NdOF [Pnma] | HSE06 (remark: 4f levels left out) | calculated band gap 6.51 eV
C₁₂H₁₂Br₂MnN₄O₂ [C2/c, #15] | HSE06 | calculated band gap 2.71 eV
LiEuTiO₄ [Pbcm, #57] | r2SCAN | calculated band gap 0.09 eV
Cs₂Cu₃CoF₁₀ [P1̄, #2] | r2SCAN+U | calculated band gap 1.85 eV
SnO [Pca21] | HSE06 | calculated band gap 2.26 eV; vs experiment: SnO (P4/nmm): band gap 0.7 eV
beta-LiPb | r2SCAN | calculated band gap 0.00 eV
BaH₂At [Fmmm, #69] | r2SCAN+rVV10 | calculated band gap 3.24 eV
ordered Mg₀.₅Zn₀.₅O [R3̄m, #166] | HSE06 | calculated band gap 4.47 eV; vs experiment: Mg0.5Zn0.5O (alloy): band gap 4.5 eV (film, metastable solid solution)
Fr₂SeO₃ [P3̄m1, #164] | HSE06 | calculated band gap 5.34 eV
Sr2LaWO6 [C2/m] | HSE06 | calculated band gap 1.33 eV
Th6Si2PTe3 [C2/m] | r2SCAN+rVV10 | calculated band gap 0.00 eV
PaBrCl₄ [Pnnm, #58] | HSE06 | calculated band gap 3.90 eV
AlAmTeO₆ [P3̄1c, #163] | HSE06 | calculated band gap 3.28 eV
FrYMnSe3 [Cmcm] | HSE06 | calculated band gap 3.00 eV
ordered Hg₀.₅Cd₀.₅Br₂ [P4̄m2, #115] | HSE06 | calculated band gap 2.86 eV
Eu2ScSbO6 [Fm-3m] | HSE06 | calculated band gap 2.97 eV